Na3PbTi2(CN2)6 (R3, No. 146) by r²SCAN => ΔE_f -0.48 eV atom⁻¹
Ni3CuCd4Zn4 (Pm, No. 6) by the RPA on the bulk modulus (on r²SCAN's orbitals) => RPA bulk modulus 106 GPa